Relaxed structures from a DFT study of Ru substituting for Si at the (103)[010] symmetric tilt grain boundary in C11b MoSi2

They can include metastable forms and reference structures, such as a clean host or a free molecule. Learned potentials proposed many of the starting structures, and made any amorphous part.

A periodic cell (Mo60RuSi119), relaxed in r2SCAN with the first 15 atoms held:
180
Lattice="8.0044 6.1925 0 -8.0044 6.1925 0 0 0 24.2458" pbc="T T T"
Si -2.401 2.335 0
Si 0.8 2.334 0
Mo -4.002 4.344 0
Mo -0.8 4.344 0
Mo 2.401 4.343 0
Mo 5.603 4.344 0
Si -5.603 6.363 0
Si -2.401 6.364 0
Si 0.8 6.364 0
Si 4.002 6.364 0
Si 7.204 6.364 0
Si -4.002 8.527 0
Si -0.8 8.527 0
Si 2.401 8.527 0
Mo 0.8 10.536 0
Mo -0.8 1.863 2.018
Mo 2.401 1.863 2.018
Si -2.401 3.919 2.02
Si 0.8 3.919 2.02
Si 4.002 3.919 2.019
Si -7.203 5.998 2.018
Si -4.002 5.998 2.018
Si -0.8 5.998 2.019
Si 2.402 5.998 2.018
Si 5.604 5.998 2.019
Mo -2.4 8.056 2.018
Mo 0.802 8.056 2.018
Mo 4.003 8.056 2.019
Si -0.8 10.111 2.019
Si 2.402 10.111 2.02
Si 0.8 1.44 4.029
Mo -5.604 5.583 4.036
Mo -2.402 5.582 4.035
Mo 0.801 5.583 4.036
Mo 4.002 5.583 4.035
Mo 7.204 5.583 4.036
Si -4.003 7.632 4.029
Si -0.799 7.633 4.029
Si 2.402 7.632 4.029
Si 5.603 7.633 4.029
Si -4.002 3.525 4.054
Si -0.8 3.525 4.054
Si 2.401 3.524 4.052
Si -2.401 9.718 4.052
Si 0.801 9.717 4.052
Si -4.002 5.158 6.047
Si -0.801 5.158 6.047
Si 2.402 5.157 6.047
Si 5.603 5.156 6.047
Si 0.799 11.349 6.047
Si -0.8 1.047 6.076
Mo -2.401 3.103 6.058
Mo 0.8 3.101 6.057
Mo 3.996 3.1 6.05
Si -5.606 7.238 6.076
Si -2.401 7.239 6.073
Si 0.804 7.238 6.076
Si 4.003 7.24 6.076
Mo -0.795 9.292 6.05
Mo 2.402 9.294 6.057
Mo 0.796 0.623 8.082
Si -0.804 2.68 8.074
Si 2.398 2.68 8.069
Si -5.603 4.767 8.091
Si -2.401 4.765 8.091
Si 0.8 4.767 8.091
Si 4.003 4.759 8.088
Mo -4.004 6.812 8.076
Mo -0.799 6.812 8.076
Mo 2.406 6.816 8.082
Mo 5.603 6.817 8.073
Si -2.402 8.865 8.06
Si 0.804 8.873 8.069
Si 4.006 8.873 8.074
Si -0.801 10.952 8.088
Si -2.401 2.28 10.122
Si 0.798 2.296 10.1
Mo 2.396 4.345 10.095
Mo -4.001 4.357 10.097
Mo -0.8 4.356 10.097
Si -5.605 6.408 10.107
Si -2.402 6.403 10.104
Si 0.802 6.408 10.107
Si 4.021 6.397 10.134
Si 7.185 6.397 10.134
Si -4.005 8.48 10.107
Si -0.798 8.48 10.108
Si 2.404 8.488 10.1
Mo -2.401 10.484 10.056
Mo 0.806 10.537 10.096
Mo -0.781 1.939 12.123
Mo 2.412 1.888 12.123
Si -2.402 3.909 12.123
Si 0.81 3.892 12.123
Si 3.995 3.95 12.123
Ru 5.605 5.865 12.123
Si -4.003 6.045 12.123
Si -0.8 6.045 12.123
Si -7.244 6.071 12.123
Si 2.44 6.071 12.123
Mo -2.402 8.037 12.123
Mo 0.789 8.08 12.123
Mo 3.982 8.131 12.123
Si -0.794 10.142 12.123
Si 2.391 10.084 12.123
Si -2.403 2.28 14.123
Si 0.796 2.296 14.146
Mo -4.003 4.357 14.149
Mo -0.803 4.356 14.149
Si -5.606 6.408 14.139
Si -2.402 6.403 14.142
Si 0.801 6.408 14.139
Si 4.02 6.397 14.111
Si 7.185 6.397 14.112
Si -4.006 8.48 14.139
Si -0.799 8.48 14.138
Si 2.403 8.488 14.146
Mo 2.394 4.345 14.15
Mo -2.402 10.484 14.19
Mo 0.805 10.537 14.151
Mo 0.794 0.623 16.164
Si -0.805 2.68 16.172
Si 2.397 2.68 16.177
Si -5.604 4.767 16.155
Si -2.402 4.766 16.154
Si 0.799 4.767 16.155
Si 4.002 4.759 16.158
Mo -4.005 6.812 16.17
Mo -0.799 6.812 16.17
Mo 2.405 6.815 16.163
Mo 5.602 6.817 16.173
Si -2.402 8.865 16.186
Si 0.803 8.873 16.177
Si 4.004 8.873 16.172
Si -0.802 10.952 16.158
Si -0.802 1.047 18.17
Mo -2.402 3.102 18.188
Mo 0.799 3.101 18.189
Mo 3.996 3.1 18.196
Si -4.003 5.158 18.199
Si -0.802 5.158 18.199
Si 2.402 5.156 18.199
Si 5.602 5.156 18.199
Si -5.607 7.238 18.17
Si -2.402 7.239 18.173
Si 0.803 7.238 18.17
Si 4.001 7.24 18.17
Mo -0.796 9.292 18.195
Mo 2.401 9.294 18.189
Si 0.798 11.349 18.199
Si 0.799 1.44 20.216
Si -4.003 3.525 20.192
Si -0.801 3.525 20.192
Si 2.4 3.524 20.194
Mo -5.604 5.582 20.21
Mo -2.402 5.582 20.211
Mo 0.801 5.583 20.21
Mo 4.002 5.583 20.21
Mo 7.204 5.583 20.21
Si -4.004 7.633 20.217
Si -0.8 7.633 20.217
Si 2.401 7.632 20.216
Si 5.602 7.633 20.217
Si -2.402 9.718 20.194
Si 0.8 9.717 20.194
Mo -0.802 1.863 22.227
Mo 2.399 1.863 22.228
Si -2.402 3.919 22.226
Si 0.8 3.919 22.226
Si 4.002 3.919 22.227
Si -7.205 5.998 22.228
Si -4.003 5.998 22.227
Si -0.801 5.998 22.227
Si 2.4 5.998 22.228
Si 5.602 5.998 22.227
Mo -2.403 8.056 22.228
Mo 0.799 8.056 22.228
Mo 4 8.055 22.228
Si -0.801 10.111 22.227
Si 2.401 10.111 22.226

A periodic cell (Mo60RuSi119), relaxed in r2SCAN with the first 15 atoms held:
180
Lattice="8.0044 6.1925 0 -8.0044 6.1925 0 0 0 24.2458" pbc="T T T"
Si -2.401 2.335 0
Si 0.8 2.334 0
Mo -4.002 4.344 0
Mo -0.8 4.344 0
Mo 2.401 4.343 0
Mo 5.603 4.344 0
Si -5.603 6.363 0
Si -2.401 6.364 0
Si 0.8 6.364 0
Si 4.002 6.364 0
Si 7.204 6.364 0
Si -4.002 8.527 0
Si -0.8 8.527 0
Si 2.401 8.527 0
Mo 0.8 10.536 0
Mo -0.768 1.853 2.015
Si -2.385 3.909 2.022
Si 0.817 3.908 2.022
Si 4.019 3.909 2.022
Si -7.187 5.988 2.02
Si -3.985 5.988 2.021
Si -0.783 5.987 2.021
Si 2.419 5.987 2.02
Si 5.621 5.988 2.02
Mo -5.569 8.046 2.015
Mo -2.369 8.045 2.018
Mo 0.831 8.046 2.014
Mo 4.034 8.046 2.015
Si -0.785 10.102 2.022
Si 2.418 10.101 2.022
Si 0.819 1.423 4.03
Mo -5.587 5.565 4.03
Mo -2.384 5.566 4.037
Mo 0.818 5.565 4.031
Mo 4.021 5.568 4.032
Si -3.986 7.617 4.031
Si -0.783 7.616 4.031
Si 2.416 7.615 4.03
Si 5.62 7.62 4.032
Mo -0.784 11.76 4.032
Si -3.984 3.508 4.055
Si -0.782 3.509 4.055
Si 2.421 3.508 4.053
Si -2.384 9.701 4.056
Si 0.816 9.7 4.053
Mo 0.824 3.079 6.048
Si 2.423 5.134 6.046
Si 5.62 5.134 6.05
Mo 2.409 9.271 6.047
Si 0.812 11.326 6.046
Si -0.781 1.025 6.074
Mo -2.385 3.085 6.062
Si -3.988 5.135 6.053
Si -0.782 5.135 6.053
Si -5.587 7.215 6.078
Si -2.384 7.215 6.079
Si 0.818 7.214 6.078
Si 4.017 7.216 6.074
Mo -3.986 9.273 6.054
Mo -0.784 9.273 6.054
Si -0.777 2.646 8.064
Si 2.439 2.647 8.084
Si -5.601 4.723 8.077
Si 0.827 4.724 8.078
Si 4.021 4.733 8.098
Si -2.387 4.785 8.117
Mo -7.187 6.779 8.074
Mo -4.004 6.799 8.061
Mo -0.769 6.797 8.065
Mo 2.414 6.776 8.074
Mo 5.619 6.787 8.07
Si -2.385 8.834 8.082
Si 0.792 8.838 8.084
Si 4.008 8.837 8.061
Si -0.787 10.926 8.098
Mo -4.07 4.224 10.032
Mo -0.698 4.235 10.04
Si 0.851 2.242 10.098
Si -2.391 2.257 10.096
Mo 2.43 4.329 10.119
Si -5.573 6.389 10.094
Si 0.797 6.383 10.099
Si 4.013 6.386 10.1
Si 7.22 6.39 10.1
Si -3.866 8.358 10.15
Si 2.371 8.428 10.095
Mo -2.373 10.547 10.092
Mo 0.822 10.526 10.117
Si -0.921 8.346 10.152
Ru -2.407 6.123 10.39
Mo -0.805 1.882 12.118
Mo 2.395 1.881 12.138
Si 0.808 3.887 12.103
Si 4.003 3.902 12.128
Si -2.398 4.003 12.067
Si -7.208 6.06 12.121
Si 2.406 6.058 12.122
Si 5.604 6.054 12.118
Mo 0.806 8.071 12.136
Mo 4.005 8.074 12.117
Si -0.798 10.092 12.123
Si 2.393 10.075 12.101
Si -3.962 6.134 12.178
Si -0.841 6.124 12.166
Mo -2.407 8.171 12.256
Si -2.412 2.319 14.117
Si 0.786 2.321 14.14
Mo -4.022 4.38 14.114
Mo -0.816 4.379 14.124
Si 3.993 6.434 14.14
Si 7.188 6.434 14.14
Si 2.391 8.513 14.139
Mo 2.378 4.372 14.157
Mo 5.579 4.405 14.169
Si -5.628 6.437 14.156
Si 0.798 6.436 14.155
Si -2.411 6.455 14.187
Si -4.022 8.529 14.177
Si -0.808 8.529 14.175
Mo 0.782 10.564 14.153
Si -2.415 4.792 16.149
Mo 0.784 0.651 16.169
Si -0.816 2.709 16.173
Si 2.382 2.71 16.186
Si -5.615 4.791 16.151
Si 0.783 4.79 16.153
Si 3.987 4.798 16.159
Mo -4.021 6.841 16.184
Mo -0.811 6.844 16.185
Mo 2.388 6.846 16.17
Mo 5.589 6.856 16.174
Si -2.417 8.909 16.192
Si 0.789 8.903 16.185
Si 3.989 8.902 16.172
Si -0.815 10.99 16.157
Si -0.819 1.073 18.174
Mo -2.418 3.129 18.184
Mo 0.783 3.125 18.19
Mo 3.985 3.127 18.195
Si -4.019 5.181 18.203
Si -0.817 5.182 18.204
Si 2.384 5.181 18.202
Si 5.586 5.183 18.202
Si -5.622 7.264 18.18
Si -2.418 7.264 18.18
Si 0.786 7.265 18.18
Si 3.987 7.265 18.174
Mo -0.815 9.32 18.195
Mo 2.388 9.318 18.189
Si 0.784 11.373 18.202
Si 0.782 1.458 20.22
Si -4.019 3.544 20.194
Si -0.819 3.544 20.194
Si 2.382 3.543 20.196
Mo -5.621 5.6 20.212
Mo -2.419 5.601 20.214
Mo 0.784 5.6 20.212
Mo 3.985 5.601 20.212
Mo 7.187 5.601 20.211
Si -4.02 7.651 20.221
Si -0.817 7.651 20.221
Si 2.385 7.651 20.219
Si 5.586 7.651 20.218
Si -2.419 9.736 20.196
Si 0.784 9.736 20.195
Mo -0.834 1.873 22.226
Mo 2.368 1.873 22.227
Si -2.418 3.929 22.229
Si 0.784 3.928 22.229
Si 3.986 3.929 22.229
Si -7.221 6.008 22.231
Si -4.02 6.008 22.231
Si -0.817 6.008 22.231
Si 2.384 6.008 22.231
Si 5.586 6.008 22.23
Mo -2.434 8.065 22.227
Mo 0.769 8.065 22.226
Mo 3.97 8.066 22.225
Si -0.816 10.121 22.229
Si 2.385 10.121 22.229

A periodic cell (Mo60RuSi119), relaxed in r2SCAN with the first 15 atoms held:
180
Lattice="8.0044 6.1925 0 -8.0044 6.1925 0 0 0 24.2458" pbc="T T T"
Si -2.401 2.335 0
Si 0.8 2.334 0
Mo -4.002 4.344 0
Mo -0.8 4.344 0
Mo 2.401 4.343 0
Mo 5.603 4.344 0
Si -5.603 6.363 0
Si -2.401 6.364 0
Si 0.8 6.364 0
Si 4.002 6.364 0
Si 7.204 6.364 0
Si -4.002 8.527 0
Si -0.8 8.527 0
Si 2.401 8.527 0
Mo 0.8 10.536 0
Mo -0.8 1.863 2.017
Mo 2.401 1.863 2.016
Si -2.4 3.919 2.018
Si 0.8 3.919 2.018
Si 4.002 3.919 2.018
Si -7.203 5.998 2.017
Si -4.001 5.998 2.016
Si -0.8 5.997 2.016
Si 2.401 5.998 2.016
Si 5.603 5.998 2.016
Mo -2.401 8.056 2.016
Mo 0.801 8.056 2.016
Mo 4.003 8.056 2.016
Si -0.8 10.112 2.018
Si 2.402 10.111 2.018
Si 0.801 1.441 4.026
Si -4 3.525 4.048
Si 2.402 3.525 4.048
Mo -5.601 5.583 4.031
Mo -2.398 5.583 4.031
Mo 0.801 5.583 4.031
Mo 4.004 5.583 4.031
Mo 7.206 5.584 4.033
Si -4.001 7.633 4.025
Si -0.799 7.633 4.024
Si 2.403 7.633 4.025
Si 5.605 7.633 4.026
Si -2.401 9.719 4.049
Si 0.803 9.719 4.049
Si -0.799 3.526 4.051
Mo 3.999 3.102 6.044
Si -3.996 5.157 6.04
Si -0.799 5.162 6.047
Si 2.398 5.157 6.04
Si 5.603 5.157 6.041
Mo -0.798 9.294 6.048
Mo 2.409 9.295 6.044
Si 0.804 11.349 6.041
Si -0.798 1.048 6.069
Mo -2.396 3.103 6.053
Mo 0.8 3.103 6.053
Si -5.597 7.241 6.066
Si -2.396 7.242 6.069
Si 0.799 7.242 6.069
Si 4 7.241 6.066
Mo 0.803 0.626 8.072
Si -0.799 2.681 8.066
Si 2.398 2.678 8.064
Si -5.592 4.759 8.077
Si -2.393 4.764 8.095
Si 0.797 4.765 8.095
Si 3.995 4.759 8.077
Mo -3.994 6.813 8.064
Mo -0.798 6.826 8.081
Mo 2.399 6.814 8.063
Mo 5.606 6.818 8.072
Si -2.398 8.875 8.064
Si 0.801 8.875 8.065
Si 4.009 8.871 8.064
Si -0.799 10.939 8.082
Mo 5.539 4.334 10.031
Mo 0.869 10.527 10.032
Si -2.393 2.275 10.1
Si 0.797 2.275 10.1
Mo -3.974 4.345 10.095
Mo -0.797 4.335 10.103
Mo 2.379 4.345 10.094
Si -5.554 6.406 10.06
Si -2.384 6.419 10.104
Si 0.786 6.419 10.104
Si 3.957 6.407 10.06
Si 7.205 6.388 10.065
Si -3.981 8.491 10.088
Si 2.385 8.491 10.088
Si -0.799 8.555 10.176
Mo -0.8 1.838 12.123
Mo 2.431 1.885 12.123
Si -2.393 3.849 12.123
Si 0.793 3.849 12.123
Si 4.019 3.868 12.122
Si -3.95 6.045 12.123
Si 2.35 6.045 12.123
Si -6.889 6.057 12.122
Si -0.8 6.061 12.123
Si 5.29 6.057 12.123
Mo -2.407 8.059 12.123
Mo 0.808 8.059 12.123
Mo 3.974 8.078 12.123
Si 2.385 10.061 12.123
Ru -0.799 11.193 12.123
Si -2.396 2.275 14.146
Si 0.794 2.275 14.145
Mo -0.802 4.335 14.143
Si -2.386 6.419 14.142
Si 0.784 6.419 14.142
Si -0.801 8.555 14.069
Mo -3.978 4.345 14.152
Mo 2.375 4.345 14.151
Mo 5.536 4.334 14.214
Si -5.556 6.407 14.186
Si 3.954 6.406 14.186
Si 7.204 6.388 14.18
Si -3.984 8.492 14.157
Si 2.382 8.491 14.157
Mo 0.866 10.526 14.214
Mo 0.799 0.625 16.173
Si -0.801 2.68 16.18
Si 2.396 2.678 16.181
Si -5.595 4.759 16.169
Si -2.396 4.765 16.151
Si 0.794 4.764 16.15
Si 3.993 4.76 16.169
Mo -3.998 6.813 16.182
Mo -0.802 6.826 16.164
Mo 2.395 6.813 16.182
Mo 5.602 6.818 16.173
Si -2.401 8.875 16.181
Si 0.798 8.875 16.181
Si 4.007 8.87 16.182
Si -0.801 10.939 16.163
Si -0.801 1.047 18.176
Mo -2.4 3.103 18.193
Mo 0.796 3.103 18.192
Mo 3.995 3.103 18.201
Si -3.998 5.157 18.206
Si -0.801 5.162 18.198
Si 2.396 5.157 18.206
Si 5.6 5.157 18.204
Si -5.6 7.241 18.179
Si -2.399 7.242 18.177
Si 0.796 7.242 18.177
Si 3.997 7.241 18.18
Mo -0.802 9.294 18.197
Mo 2.406 9.294 18.201
Si 0.801 11.349 18.204
Si 0.799 1.44 20.22
Si -4.002 3.525 20.198
Si -0.801 3.526 20.195
Si 2.4 3.525 20.197
Mo -5.604 5.583 20.215
Mo -2.401 5.583 20.215
Mo 0.798 5.583 20.215
Mo 4.001 5.583 20.215
Mo 7.203 5.584 20.213
Si -4.003 7.632 20.221
Si -0.801 7.633 20.222
Si 2.4 7.632 20.221
Si 5.603 7.633 20.22
Si -2.404 9.719 20.197
Si 0.801 9.719 20.197
Mo -0.801 1.863 22.229
Mo 2.4 1.863 22.23
Si -2.401 3.918 22.228
Si 0.8 3.918 22.228
Si 4.002 3.918 22.228
Si -7.204 5.998 22.229
Si -4.002 5.998 22.23
Si -0.801 5.997 22.23
Si 2.4 5.998 22.23
Si 5.602 5.998 22.229
Mo -2.402 8.056 22.23
Mo 0.8 8.056 22.23
Mo 4.003 8.056 22.23
Si -0.801 10.112 22.228
Si 2.402 10.111 22.228

A periodic cell (Mo60RuSi119), relaxed in r2SCAN with the first 15 atoms held:
180
Lattice="8.0044 6.1925 0 -8.0044 6.1925 0 0 0 24.2458" pbc="T T T"
Si -2.401 2.335 0
Si 0.8 2.334 0
Mo -4.002 4.344 0
Mo -0.8 4.344 0
Mo 2.401 4.343 0
Mo 5.603 4.344 0
Si -5.603 6.363 0
Si -2.401 6.364 0
Si 0.8 6.364 0
Si 4.002 6.364 0
Si 7.204 6.364 0
Si -4.002 8.527 0
Si -0.8 8.527 0
Si 2.401 8.527 0
Mo 0.8 10.536 0
Mo -0.798 1.862 2.019
Mo 2.403 1.863 2.017
Si -2.399 3.918 2.021
Si 0.801 3.918 2.022
Si 4.003 3.918 2.022
Si -7.204 5.997 2.019
Si -4.001 5.997 2.017
Si -0.798 5.997 2.019
Si 2.403 5.997 2.021
Si 5.604 5.997 2.021
Mo -2.399 8.056 2.017
Mo 0.802 8.055 2.019
Mo 4.004 8.054 2.017
Si -0.8 10.11 2.022
Si 2.401 10.11 2.021
Si 0.803 1.44 4.03
Mo -5.606 5.581 4.029
Mo -2.397 5.581 4.029
Mo 0.802 5.582 4.038
Mo 4.003 5.585 4.038
Mo 7.204 5.582 4.038
Si -4.001 7.633 4.028
Si -0.801 7.633 4.03
Si 2.401 7.633 4.031
Si 5.605 7.633 4.031
Si -4.001 3.524 4.052
Si -0.795 3.523 4.057
Si 2.403 3.527 4.056
Si -2.401 9.72 4.056
Si 0.797 9.715 4.057
Si -4.001 5.15 6.035
Si -0.798 5.158 6.049
Si 0.799 11.35 6.048
Si -0.797 1.049 6.076
Mo -2.397 3.095 6.056
Mo 0.807 3.103 6.066
Mo 4.002 3.113 6.05
Si 2.403 5.161 6.055
Si 5.602 5.16 6.055
Si -5.603 7.24 6.067
Si -2.401 7.24 6.067
Si 0.799 7.242 6.075
Si 4.003 7.239 6.077
Mo -0.807 9.295 6.065
Mo 2.397 9.288 6.056
Mo -4.002 6.769 8.026
Mo 0.789 0.626 8.08
Si -0.797 2.686 8.072
Si 2.429 2.671 8.101
Si -5.605 4.762 8.088
Si -2.399 4.763 8.088
Si 0.804 4.767 8.098
Si 4.002 4.756 8.124
Mo -0.788 6.82 8.08
Mo 2.4 6.824 8.088
Mo 5.605 6.823 8.088
Si -2.43 8.863 8.103
Si 0.798 8.879 8.072
Si 4.003 8.877 8.069
Si -0.803 10.959 8.098
Ru -4.005 8.471 10.017
Si -2.398 2.298 10.104
Si 0.816 2.296 10.117
Mo -4.001 4.332 10.112
Mo -0.802 4.359 10.098
Mo 2.373 4.404 10.131
Mo 5.632 4.402 10.132
Si 0.782 6.429 10.105
Si 4.002 6.428 10.099
Si 7.222 6.429 10.106
Si -5.559 6.451 10.102
Si -2.446 6.454 10.1
Si -0.814 8.488 10.117
Si 2.4 8.49 10.104
Mo 0.805 10.551 10.098
Mo -0.807 1.876 12.134
Si 4.002 3.799 12.1
Si -2.405 3.883 12.126
Si 0.758 3.877 12.126
Si -7.203 6.033 12.124
Si -4.003 6.049 12.122
Si -0.803 6.034 12.123
Si 2.394 6.063 12.114
Si 5.61 6.062 12.114
Mo 0.805 8.069 12.134
Mo 4.002 8.066 12.126
Si -0.76 10.069 12.127
Si 2.403 10.076 12.126
Mo 2.364 1.836 12.17
Mo -2.366 8.028 12.169
Si -2.406 2.289 14.148
Mo 2.408 4.339 14.123
Mo 5.592 4.34 14.125
Si -5.609 6.392 14.147
Si -2.399 6.392 14.146
Si 0.801 6.395 14.14
Si 4.001 6.397 14.134
Si 7.2 6.395 14.14
Si 2.401 8.481 14.148
Si 0.793 2.28 14.152
Mo -4.005 4.337 14.156
Mo -0.799 4.338 14.154
Si -4.004 8.473 14.17
Si -0.797 8.473 14.152
Mo 0.793 10.531 14.155
Si 4 4.758 16.144
Mo 0.795 0.62 16.172
Si -0.804 2.676 16.181
Si 2.397 2.677 16.18
Si -5.604 4.762 16.159
Si -2.404 4.762 16.159
Si 0.8 4.759 16.15
Mo -4.004 6.809 16.172
Mo -0.8 6.812 16.172
Mo 2.401 6.807 16.162
Mo 5.598 6.808 16.162
Si -2.401 8.869 16.181
Si 0.799 8.868 16.182
Si 4 8.869 16.179
Si -0.804 10.952 16.15
Si -0.803 1.045 18.172
Mo -2.403 3.099 18.189
Mo 0.8 3.101 18.186
Mo 4 3.101 18.182
Si -4.004 5.155 18.203
Si -0.801 5.154 18.201
Si 2.4 5.156 18.198
Si 5.6 5.156 18.199
Si -5.606 7.237 18.174
Si -2.403 7.237 18.174
Si 0.799 7.237 18.173
Si 4 7.238 18.171
Mo -0.804 9.293 18.187
Mo 2.399 9.291 18.189
Si 0.796 11.347 18.201
Si 0.798 1.44 20.218
Si -4.004 3.525 20.194
Si -0.803 3.525 20.194
Si 2.399 3.526 20.193
Mo -5.606 5.582 20.209
Mo -2.403 5.582 20.209
Mo 0.799 5.582 20.209
Mo 4 5.582 20.206
Mo 7.201 5.582 20.209
Si -4.004 7.632 20.218
Si -0.803 7.632 20.218
Si 2.399 7.632 20.218
Si 5.601 7.632 20.217
Si -2.404 9.718 20.193
Si 0.798 9.718 20.194
Mo -0.804 1.863 22.226
Mo 2.398 1.863 22.224
Si -2.403 3.919 22.228
Si 0.799 3.919 22.228
Si 4.001 3.919 22.227
Si -7.206 5.998 22.228
Si -4.004 5.998 22.229
Si -0.802 5.998 22.228
Si 2.4 5.998 22.229
Si 5.601 5.998 22.228
Mo -2.405 8.056 22.225
Mo 0.797 8.056 22.226
Mo 3.999 8.055 22.224
Si -0.802 10.111 22.227
Si 2.4 10.111 22.228

A periodic cell (Mo60RuSi119), relaxed in r2SCAN with the first 15 atoms held:
180
Lattice="8.0044 6.1925 0 -8.0044 6.1925 0 0 0 24.2458" pbc="T T T"
Si -2.401 2.335 0
Si 0.8 2.334 0
Mo -4.002 4.344 0
Mo -0.8 4.344 0
Mo 2.401 4.343 0
Mo 5.603 4.344 0
Si -5.603 6.363 0
Si -2.401 6.364 0
Si 0.8 6.364 0
Si 4.002 6.364 0
Si 7.204 6.364 0
Si -4.002 8.527 0
Si -0.8 8.527 0
Si 2.401 8.527 0
Mo 0.8 10.536 0
Mo -0.804 1.864 2.014
Mo 2.398 1.863 2.014
Si -2.404 3.92 2.017
Si 0.799 3.919 2.017
Si 4 3.919 2.017
Si -7.205 5.998 2.015
Si -4.004 5.997 2.016
Si -0.802 5.998 2.015
Si 2.399 5.998 2.015
Si 5.602 5.998 2.015
Mo -2.405 8.056 2.014
Mo 0.797 8.056 2.013
Mo 3.998 8.056 2.014
Si -0.803 10.112 2.017
Si 2.399 10.112 2.017
Si 0.799 1.441 4.023
Si -4.005 3.528 4.048
Si -0.802 3.528 4.046
Si 2.399 3.525 4.049
Mo -5.608 5.584 4.029
Mo -2.405 5.583 4.028
Mo 0.8 5.583 4.029
Mo 3.999 5.585 4.03
Mo 7.201 5.584 4.027
Si -4.006 7.633 4.026
Si -0.803 7.633 4.023
Si 2.399 7.634 4.023
Si 5.601 7.635 4.023
Si -2.405 9.717 4.049
Si 0.798 9.719 4.044
Mo -2.402 3.107 6.043
Mo 0.799 3.104 6.048
Mo 3.995 3.101 6.048
Si -4.007 5.16 6.04
Si -0.798 5.156 6.041
Si 2.401 5.161 6.041
Si 5.603 5.159 6.038
Mo -0.797 9.293 6.036
Mo 2.394 9.298 6.047
Si 0.791 11.351 6.044
Si -0.794 1.056 6.06
Si -5.614 7.236 6.074
Si -2.403 7.238 6.066
Si 0.796 7.243 6.061
Si 4.002 7.246 6.062
Mo 5.6 6.831 8.048
Mo 0.784 0.622 8.077
Si -0.81 2.68 8.069
Si 2.386 2.682 8.066
Si -5.624 4.769 8.09
Si -2.403 4.769 8.079
Si 0.82 4.755 8.091
Si 4.01 4.755 8.089
Mo -4.013 6.817 8.065
Mo -0.796 6.803 8.059
Mo 2.404 6.828 8.071
Si -2.388 8.864 8.052
Si 0.798 8.873 8.065
Si 4.002 8.899 8.053
Si -0.815 10.95 8.087
Si 4.052 6.53 9.996
Mo -2.382 10.437 10.023
Si -2.398 2.307 10.125
Si 0.795 2.286 10.095
Mo 2.417 4.339 10.098
Mo -4.011 4.38 10.062
Mo -0.793 4.355 10.08
Si -5.638 6.384 10.106
Si -2.395 6.38 10.09
Si 0.793 6.412 10.077
Si -4.001 8.431 10.068
Si -0.805 8.467 10.093
Si 2.395 8.513 10.1
Mo 0.774 10.539 10.111
Si 7.095 6.373 10.171
Mo -0.796 1.923 12.123
Si 4.002 3.576 12.122
Si -2.404 3.909 12.123
Si 0.78 3.861 12.123
Ru 4.48 5.678 12.124
Si -7.288 6.045 12.123
Si -4.011 6.012 12.123
Si -0.792 5.999 12.123
Si 2.248 6.078 12.123
Mo -5.629 8.01 12.123
Mo -2.388 7.974 12.123
Mo 0.769 8.066 12.123
Mo 3.946 8.285 12.123
Si -0.927 10.137 12.123
Si 2.368 10.117 12.122
Si -2.398 2.307 14.121
Mo 2.418 4.339 14.148
Si -5.637 6.384 14.14
Si 7.096 6.373 14.074
Si 2.395 8.514 14.146
Mo 0.775 10.539 14.134
Si 0.795 2.286 14.151
Mo -4.01 4.38 14.183
Mo -0.792 4.355 14.166
Si -2.394 6.38 14.155
Si 0.794 6.412 14.169
Si -4.001 8.431 14.177
Si -0.806 8.467 14.152
Mo -2.381 10.438 14.223
Si 4.053 6.53 14.251
Mo 0.786 0.622 16.169
Si -0.809 2.68 16.176
Si 2.387 2.682 16.179
Si -5.623 4.769 16.156
Si -2.402 4.769 16.166
Si 0.821 4.756 16.155
Si 4.01 4.755 16.157
Mo -4.012 6.817 16.181
Mo -0.794 6.804 16.187
Mo 2.405 6.829 16.175
Mo 5.602 6.831 16.197
Si -2.387 8.864 16.194
Si 0.799 8.873 16.181
Si 4.003 8.899 16.193
Si -0.814 10.95 16.159
Si -0.792 1.056 18.186
Mo -2.4 3.107 18.202
Mo 0.802 3.105 18.198
Mo 3.997 3.101 18.198
Si -4.006 5.16 18.205
Si -0.797 5.156 18.205
Si 2.403 5.161 18.204
Si 5.605 5.159 18.207
Si -5.613 7.236 18.172
Si -2.401 7.239 18.18
Si 0.797 7.244 18.185
Si 4.004 7.246 18.184
Mo -0.795 9.293 18.21
Mo 2.397 9.298 18.198
Si 0.793 11.351 18.202
Si 0.801 1.441 20.222
Si -4.003 3.528 20.198
Si -0.8 3.528 20.2
Si 2.401 3.525 20.197
Mo -5.605 5.584 20.216
Mo -2.402 5.583 20.218
Mo 0.803 5.583 20.217
Mo 4.002 5.585 20.216
Mo 7.204 5.584 20.218
Si -4.004 7.633 20.219
Si -0.801 7.633 20.223
Si 2.401 7.634 20.223
Si 5.603 7.635 20.223
Si -2.403 9.717 20.197
Si 0.8 9.719 20.201
Mo -0.798 1.864 22.232
Mo 2.403 1.864 22.231
Si -2.401 3.919 22.229
Si 0.802 3.919 22.229
Si 4.003 3.919 22.229
Si -7.203 5.998 22.231
Si -4.002 5.997 22.23
Si -0.8 5.998 22.23
Si 2.402 5.998 22.231
Si 5.604 5.998 22.231
Mo -2.4 8.056 22.232
Mo 0.803 8.056 22.233
Mo 4.004 8.056 22.231
Si -0.801 10.111 22.229
Si 2.402 10.112 22.229
